Simulation summary

| formula | case | theory | result |
|---|---|---|---|
| the reactant complex of the gas-phase protolysis CrO2Cl2 + HN(CH3)2 → CrO2(N(CH3)2)Cl + HCl | singlet | ωB97X-D3(BJ) | entropy change from the isolated reactants at 298 K and 1 bar -173.7 J/(mol K); Hirshfeld charge of the first reactant fragment -0.30 e |
| reactant complex of the gas-phase reaction Hf(CH3O)3Cp + Si(OH)3(Si(OH)3) → Hf(Si(OH)3)(CH3O)2Cp + Si(OH)3(OCH3) | singlet; second reactant: a molecular model of an oxygen vacancy, which is an Si-Si bond; surface modeled: silica | ωB97X-D3(BJ) | entropy change from the isolated reactants at 298 K and 1 bar -254.9 J/(mol K); Hf···O separation in the shorter of the additional bonds joining the reactants 2.15 Å; Mayer bond order of the shorter additional Hf-O bond between the two reactants 0.60; Hf···O separation in the longer of the additional bonds joining the reactants 2.45 Å; MBO(Hf–O) for the longer additional inter-reactant bond 0.37; Hirshfeld charge of the first reactant fragment 0.04 e |
| gas-phase MoOCl3 + Al(C2H5)3 ligand-exchange product complex before dissociation into MoO(C2H5)Cl2 and Al(C2H5)2Cl | 2S+1 = 2 | ωB97X-D3(BJ) | entropy change from the isolated reactants at 298 K and 1 bar -213.9 J/(mol K); additional inter-reactant O–Al bond distance 1.89 Å; Mayer bond index of the additional O–Al bond joining the two reactants 0.58; Hirshfeld charge of the first reactant fragment -0.07 e; net spin population on the first reactant fragment 0.97 |
| product complex of the gas-phase ligand exchange Pt(CH3)2(cod) + SiCl4 → Pt(CH3)(cod)Cl + SiCl3CH3 | singlet; cod: 1,5-cyclooctadiene | ωB97X-D3(BJ) | entropy change from the isolated reactants at 298 K and 1 bar -154.7 J/(mol K); Hirshfeld charge of the first reactant fragment 0.27 e |
| reactant complex of the gas-phase ligand exchange Ti(N(CH3)2)4 + AlI3 → Ti(N(CH3)2)3I + Al(N(CH3)2)I2 | in the singlet electronic state | ωB97X-D3(BJ) | entropy change from the isolated reactants at 298 K and 1 bar -224.9 J/(mol K); Hirshfeld charge of the first reactant fragment 0.29 e |
| product complex of the gas-phase ligand exchange Ir(acac)(cod) + Al(CH3)2Cl → Ir(cod)Cl + Al(acac)(CH3)2 | singlet; acac: acetylacetonate, cod: 1,5-cyclooctadiene | ωB97X-D3(BJ) | entropy change from the isolated reactants at 298 K and 1 bar -203.3 J/(mol K); additional inter-reactant Ir–Al bond distance 2.50 Å; Mayer bond index of the additional Ir–Al bond joining the two reactants 0.47; additional inter-reactant Ir–C bond distance 2.11 Å; Mayer bond index of the additional Ir–C bond joining the two reactants 0.75; Hirshfeld charge of the first reactant fragment 0.09 e |